{"formula": "beta-Ga2O3", "sg": "C2/m", "case": "Si on Ga's site, tetrahedral Ga site, charge +1", "xc": "DFT-HSE06", "nearest-neighbor Si–O distance [Å]": 1.64, "spring constant for stretching between silicon and the closest oxygen atom [eV/Å²]": 20.7, "Si–O distance (2nd to 3rd nearest O atoms) [Å]": 1.65, "k_stretch(Si–O) for the 2nd–3rd closest O atoms to Si [eV/Å²]": 19.6, "distance between Si and its 4th closest O neighbour [Å]": 1.66, "Si–O stretching force constant for the 4th nearest O atom [eV/Å²]": 18.1}
{"formula": "α-Al2O3", "sg": "R-3c, no. 167", "case": "interstitial Si atom (Si_i), charge +4", "xc": "DFT-PBEsol", "silicon–oxygen distance for the 6 closest oxygen neighbors [Å]": 1.78, "longitudinal force constant ΦL(Si–O) for the 6 O atoms nearest to Si [eV/Å²]": 7.0, "silicon–aluminum distance for the 2 closest aluminum neighbors [Å]": 2.33, "longitudinal force constant ΦL(Si–Al) for the 2 Al atoms nearest to Si [eV/Å²]": 12.8}